orthorhombic Ca₂PN₃ (space group Cmce, no. 64); an estimate of Ce³⁺'s light (r2SCAN+U ΔSCF and a learned potential's force constants); estimated Stokes shift of Ce³⁺ 0.31 eV; estimated width of each of Ce³⁺'s two emission bands at 300 K 232 meV
monoclinic LaSiC₆ (space group P2/m, no. 10), (001) surface plane; r2SCAN+D4; surface energy 0.22 J/m²
Fe17O18 (space group P-1), (01-1) surface; r2SCAN+U+rVV10; surface energy 1.02 J/m²
ZnF2 (space group I-42d); r2SCAN+U, scaled to measurement; energy of Mn²⁺'s emission from r2SCAN+U 2.32 eV
orthorhombic GeIrO₄ (space group Pmma, no. 51); DFT (r2SCAN); bulk modulus 276 GPa
hexagonal Mo₃Hf₂C₅ (space group P6₃/mmc, no. 194); DFT (r2SCAN); shear modulus 218 GPa; Young's modulus 530 GPa
tetragonal Ru₂TbSi₂ (space group I4/mmm, no. 139); DFT (r2SCAN); formation energy -0.98 eV per atom
Ca24PtSn3O32 (space group Pm-3m), (110) surface; DFT (r2SCAN); surface energy 1.45 J/m²
Al2SbP (space group I-42d); DFT (r2SCAN); shear modulus 41 GPa; Young's modulus 103 GPa
tetragonal PdCs₂I₄ (space group P4/mmm, no. 123), (110) surface plane; r2SCAN+rVV10; surface energy 0.24 J/m²
orthorhombic Ga₃ScN₄ (space group Pmn2₁, no. 31); DFT (r2SCAN); formation energy -0.92 eV per atom
monoclinic Nb₁₀O₂₃ (space group C2/m, no. 12), (201) surface plane; DFT (r2SCAN); work function 3.36 eV
Ni4ZnB4 (space group Immm), (001) surface; RPBE; adsorption energy of H by RPBE 0.05 eV; adsorption energy of S by RPBE -1.41 eV; adsorption energy of H less that of S by RPBE 1.46 eV
rhombohedral MgSrS₂ (space group R3̄m, no. 166), (101̄4) surface plane; r2SCAN+rVV10; ionization potential 4.97 eV
tetragonal Ti₅Se₄ (space group I4/m, no. 87); DFT (r2SCAN); calculated band gap 0.00 eV
IrPd4Pt19Cu8 (space group Cmmm); DFT (r2SCAN); formation energy -0.12 eV per atom
rhombohedral PtCaGe₂Te₆ (space group R3̄m, no. 166); DFT (r2SCAN); net magnetic moment 0.00 μB per atom
cubic IrPS (space group P2₁3, no. 198); r2SCAN+rVV10; density 9.38 g/cm³; energy above competing phases 14 meV/atom; cohesive energy 5.62 eV/atom [expt.: IrPS (pyrite type): density 9.4 g/cm³ (298 K, X-ray density)]
orthorhombic Ti₃Cu₂La₂SrBa₂O₁₅ (space group Pma2, no. 28); r2SCAN+U; calculated band gap 0.00 eV
Li4BaZn (space group P-6m2), (10-10) surface; RPBE; adsorption energy of whole N2 in RPBE -0.65 eV
monoclinic Sc₅As₄S₂ (space group C2/m, no. 12); DFT (r2SCAN); shear modulus 44 GPa; Young's modulus 109 GPa
orthorhombic ZnMg₂Te₃O₁₂ (space group Pbcn, no. 60); hybrid DFT (HSE06); formation energy -1.42 eV per atom
trigonal V₂Ta₂Mg₂O₉ (space group P3̄c1, no. 165), ion: Cu, by: interstitial, directions: 1; HSE06 (on a learned potential's structures, which DFT didn't relax again where its forces were small, with any size correction from that potential's own relaxations, and in HSE06's lattice); migration barrier for interstitial Cu along the easiest path, by HSE06 1.45 eV
hexagonal W₂SeS₃ (space group P6₃/mmc, no. 194); hybrid DFT (HSE06); calculated band gap 1.69 eV
GdScO2 (space group R-3m); DFT (r2SCAN); density 5.59 g/cm³; energy above competing phases 100 meV/atom; cohesive energy 6.51 eV/atom
La3Sb5O12 (space group I-43m); DFT (r2SCAN); net magnetic moment 0.00 μB per atom
tetragonal RhMg₄LiF₁₂ (space group I4₁md, no. 109), (112) surface plane; DFT (r2SCAN) (remark: may be polar); surface energy 0.92 J/m²
monoclinic Ga₄CdS₇ (space group C2, no. 5); DFT (r2SCAN); net magnetic moment 0.00 μB per atom
cubic NiLuAs (space group F4̄3m, no. 216); DFT (r2SCAN); bulk modulus 117 GPa
tetragonal Os₅Ti₄Ge (space group P4/m, no. 83); DFT (r2SCAN); shear modulus 146 GPa; Young's modulus 372 GPa
tetragonal Zn₂MgTe₃ (space group I4̄m2, no. 119); r2SCAN+rVV10; shear modulus 20 GPa; Young's modulus 51 GPa
orthorhombic Al₇Rh₅Sc (space group Imm2, no. 44), (100) surface plane; DFT-PBEsol; surface energy 1.84 J/m²